hybrid DFT (HSE06) predicts that the F_i–S_O complex in α-quartz SiO2 [P3221] (charge 0, spin 1/2, about C1 symmetry) has a net spin magnetization summed over all F sites of 0.00 electrons, a net spin magnetization summed over all O sites of 0.16 electrons, a net spin magnetization summed over all S sites of 0.83 electrons and a net spin magnetization summed over all Si sites of 0.01 electrons.
PBEsol on HSE06 geometries predicts that F on O's site next to La on Hf's site in HfSiO4 [I41/amd] (charge -1, spin 1/2, about Cs symmetry) (remark: this charge is never the stable one) has a net spin magnetization summed over all F sites of 0.00 electrons, a net spin magnetization summed over all Hf sites of 0.09 electrons, a net spin magnetization summed over all La sites of 0.00 electrons, a net spin magnetization summed over all O sites of 0.42 electrons and a net spin magnetization summed over all Si sites of 0.49 electrons.
DD-PBE0 on HSE06 geometries gives the Ga_Hf–F_O complex in ordered Hf0.5Zr0.5O2 [Pc] (polar orthorhombic phase, Hf and Zr in alternate (001) planes, charge -1, spin 1/2, on the O site with 2 Hf and 1 Zr at a mean 2.11 Å, about C1 symmetry) (remark: this charge is never the stable one) a net spin magnetization summed over all F sites of 0.04 electrons, a net spin magnetization summed over all Ga sites of 0.50 electrons, a net spin magnetization summed over all Hf sites of 0.03 electrons, a net spin magnetization summed over all O sites of 0.36 electrons and a net spin magnetization summed over all Zr sites of 0.07 electrons.
DD-PBE0 on HSE06 geometries predicts that F on O's site next to Y on Hf's site in HfO2 [Pca21] (charge -1, spin 1/2, on the O site with 3 Hf at a mean 2.10 Å, about C1 symmetry) (remark: this charge is never the stable one; the electron may be partly the host's own) has a net spin magnetization summed over all F sites of 0.01 electrons, a net spin magnetization summed over all Hf sites of 0.63 electrons, a net spin magnetization summed over all O sites of 0.36 electrons and a net spin magnetization summed over all Y sites of 0.00 electrons.
DD-PBE0 on HSE06 geometries predicts that Mn on Ga's site next to interstitial F in wurtzite GaN [P63mc] (charge -1, spin 2, about Cs symmetry) has a net spin magnetization summed over all F sites of 0.01 electrons, a net spin magnetization summed over all Ga sites of 0.09 electrons, a net spin magnetization summed over all Mn sites of 3.73 electrons and a net spin magnetization summed over all N sites of 0.17 electrons.
PBEsol on HSE06 geometries predicts that the N_O–F_O complex in ZrSiO4 [I41/amd] (charge +1, spin 1/2, about Cs symmetry) has a net spin magnetization summed over all F sites of 0.00 electrons, a net spin magnetization summed over all N sites of 0.79 electrons, a net spin magnetization summed over all O sites of 0.21 electrons, a net spin magnetization summed over all Si sites of 0.01 electrons and a net spin magnetization summed over all Zr sites of -0.01 electrons.
PBEsol on HSE06 geometries gives the N_O–F_O complex in rock-salt MgO (charge +1, spin 1/2, about C2 symmetry) a net spin magnetization summed over all F sites of 0.00 electrons, a net spin magnetization summed over all Mg sites of 0.06 electrons, a net spin magnetization summed over all N sites of 0.69 electrons and a net spin magnetization summed over all O sites of 0.25 electrons.